Relaxed structures from a DFT study of these cases:
- the step along [010] on the (100) surface of Co (Fm-3m); unreconstructed, one layer high, from the vicinal (301) surface with terraces 5.2 Å wide
- the (301) surface of Co (Fm-3m); unreconstructed, vicinal to (100)

They can include metastable forms, forms that only their symmetry keeps from distorting, and reference structures, such as a clean host or a free molecule. Many lattices were held, and may come from another functional.

A slab (31 Co atoms, net moment 51.1 μB), relaxed in PBEsol:
31
Lattice="3.4623 0 0 0 5.4744 0 0 0 28.4" pbc="T T F"
Co 1.731 2.76 6.114
Co 0 4.355 6.615
Co 1.731 0.56 7.062
Co 0 2.171 7.601
Co 1.731 3.826 8.179
Co 0 5.473 8.708
Co 1.731 1.631 9.267
Co 0 3.273 9.813
Co 1.731 4.923 10.371
Co 0 1.091 10.913
Co 1.731 2.737 11.458
Co 0 4.38 12.006
Co 1.731 0.545 12.554
Co 0 2.19 13.105
Co 1.731 3.829 13.649
Co 0 0 14.2
Co 1.731 1.645 14.751
Co 0 3.285 15.295
Co 1.731 4.929 15.846
Co 0 1.094 16.394
Co 1.731 2.738 16.942
Co 0 4.383 17.487
Co 1.731 0.551 18.029
Co 0 2.202 18.587
Co 1.731 3.844 19.133
Co 0 0.001 19.692
Co 1.731 1.649 20.221
Co 0 3.303 20.799
Co 1.731 4.914 21.338
Co 0 1.119 21.785
Co 1.731 2.714 22.286

A slab (23 Co atoms, net moment 38.2 μB), relaxed in PBEsol:
23
Lattice="3.4623 0 0 0 5.4744 0 0 0 24" pbc="T T F"
Co 1.731 3.851 6.107
Co 0 5.442 6.606
Co 1.731 1.656 7.058
Co 0 3.266 7.597
Co 1.731 4.925 8.172
Co 0 1.094 8.7
Co 1.731 2.726 9.265
Co 0 4.373 9.812
Co 1.731 0.541 10.363
Co 0 2.187 10.905
Co 1.731 3.832 11.452
Co 0 0 12
Co 1.731 1.643 12.548
Co 0 3.287 13.095
Co 1.731 4.933 13.637
Co 0 1.101 14.188
Co 1.731 2.749 14.735
Co 0 4.38 15.3
Co 1.731 0.549 15.828
Co 0 2.209 16.403
Co 1.731 3.818 16.942
Co 0 0.032 17.394
Co 1.731 1.624 17.893
